Computed values

We ran LDA on WSSe in P-3m1, trigonal and found that its formation enthalpy is -0.82 eV/atom.